Computed values

formula & space group & case & functional & density of states within about 0.4 eV of the Fermi energy [states/eV per atom] \\
\hline
Co1 Ni2 Pt1 Si4 & Amm2 & ordered, space group Amm2, 60% unlike pairs & LAK & 0.328 \\